ωB97M-V/C-PCM//B3LYP-D4 predicts that the attack of OH⁻, accompanied by N(CH3)4⁺, that cleaves the Ge–Si bond of Ge(SiH3)(OH)2-SiH3 (a molecular model of SiGe) in water (3 further explicit waters, etchant at 1 mol/L, its parts already together, associative path) (remark: this method missed its lab check; ωB97M-V's barriers for Ge and SiGe are far above those from measured etch rates) has a Gibbs energy of activation at 25 °C taken as the largest increase from the reactants or any preceding minimum of 62.0 kJ mol⁻¹ and a log10 of the per-bond transition state theory rate in s⁻¹ at 25 °C with 1 M preformed etchant complex of 1.9.
ωB97M-V/C-PCM//B3LYP-D4 gives the aqueous cleavage of the Si-O bond of Si(OH)-O at a corner of the cage Si4O6, whose other corners bear H (a cluster model of SiO2) by OH⁻ (3 further explicit waters, etchant at 1 mol/L, associative path) (remark: this method missed its lab check) a Gibbs energy of activation at 25 °C taken as the largest increase from the reactants or any preceding minimum of 62.4 kJ mol⁻¹ and a log10 of the Eyring rate constant per bond (s⁻¹) at 25 °C and 1 M etchant of 1.9.
ωB97M-V/SMD//B3LYP-D4 predicts that the aqueous cleavage of the Ga-As bond of Ga(OH)2(H2O)-AsH2 (a cluster model of GaAs) by OH⁻ (2 further explicit waters, etchant at 1 mol/L, hydrolysis) (remark: this method missed its lab check; the metal has fewer neighbors than in many solids, so may react far more easily than its film; the metal may hold too few waters; ωB97M-V's barriers on metals are below measured ones) has a Gibbs energy of activation at 25 °C taken as the largest increase from the reactants or any preceding minimum of 88.5 kJ mol⁻¹ and a log10 of the Eyring rate constant per bond (s⁻¹) at 25 °C and 1 M etchant of -2.7.
LC-ωPBE-D3(BJ)/SMD//B3LYP-D4 predicts that OH⁻-mediated Si–N bond breaking in the Si(NHSiH3)2(NH2)-NHSiH3 cluster model of silicon nitride in water (3 further explicit waters, etchant at 1 mol/L, associative path) (remark: this method missed its lab check; ωB97M-V's Si-N barriers are far below those from measured etch rates) has a Gibbs energy of activation at 25 °C taken as the largest increase from the reactants or any preceding minimum of 59.8 kJ mol⁻¹ and a log10 of the Eyring rate constant per bond (s⁻¹) at 25 °C and 1 M etchant of 2.3.